{"compound": "TiAgZnIn(110) slab", "space_group": "P4mm, #99", "system": "4.2 Å thick layer", "method": "PBEsol", "WF [eV]": 4.2}
{"compound": "Co2Ni3Cu(0001) slab", "space_group": "P-3m1, #164", "system": "12.1 Å thick layer", "method": "SOGGA", "WF [eV]": 5.0}
{"compound": "La3ScZn4(110) slab", "space_group": "P4/mmm, #123", "system": "7.4 Å thick layer", "method": "HSE03", "WF [eV]": 3.2}
{"compound": "Cu3Au-type CrPt3(311) slab", "system": "4.7 Å thick layer", "method": "vdW-DF-cx", "WF [eV]": 5.4}
{"compound": "Mg2Pt4Pd2B", "space_group": "I4/mmm", "system": "(101) surface, 9.3 Å film", "method": "r2SCAN+rVV10", "WF [eV]": 5.1}
{"compound": "Rh2ZnB(110) slab", "space_group": "Cmcm, #63", "system": "8.4 Å thick layer", "method": "HISS", "WF [eV]": 4.1}
{"compound": "NbRu3(100) slab", "space_group": "I4/mmm, #139", "system": "5.8 Å thick layer", "method": "r²SCAN", "WF [eV]": 4.6}
{"compound": "Mg6PtAg2(10-10) slab", "space_group": "P-3m1, #164", "system": "8.1 Å thick layer", "method": "MS-PBEl", "remark": "doubtful: the cells may differ in a second way, such as a distortion that only some of them made, so their differences needn't come from the stated change", "WF [eV]": 3.7}
{"compound": "Sr2PdCuAs4", "system": "(110)-oriented film, around 8 Å in thickness, indices relative to the ordered structure's axes, outermost Pd exchanged for Ni", "method": "r²SCAN", "WF [eV]": 3.7}
{"compound": "PtPdTe2Se2(010) slab", "space_group": "P2_1/c, #14", "system": "16.3 Å thick layer", "method": "LDA", "WF [eV]": 5.2}
{"compound": "ReTe2", "space_group": "Pa-3", "system": "(001) surface, 9.8 Å film", "method": "PBEsol", "WF [eV]": 4.6}
{"compound": "V2WMo2(0001) slab", "space_group": "R-3m, #166", "system": "13.3 Å thick layer", "method": "r2SCAN+SOC", "WF [eV]": 3.9}
{"compound": "Mn2Ge(10-10) slab", "space_group": "P6_3/mmc, #194", "system": "7.1 Å thick layer", "method": "PBEsol", "WF [eV]": 4.1}
{"compound": "TiNiCu2(001) slab", "space_group": "P4/nmm, #129", "system": "10.4 Å thick layer", "method": "LDA", "WF [eV]": 5.0}
{"compound": "Ti2Ni2CuAl5(100) slab", "space_group": "P4/mbm, #127", "system": "4.3 Å thick layer", "method": "PBEsol", "WF [eV]": 4.3}
{"compound": "MoNi2Zn(110) slab", "space_group": "P4/mmm, #123", "system": "7.4 Å thick layer", "method": "PBEsol", "WF [eV]": 4.6}